[RPBE] diffusion of Ga along the (10-12)[1-210] symmetric tilt GB in hcp Ru (remark: the same calculation in r2SCAN missed its lab check; may depend on the cell's width): Ga interstitial(cy) migration barrier along [10-1-1] = 1.50 eV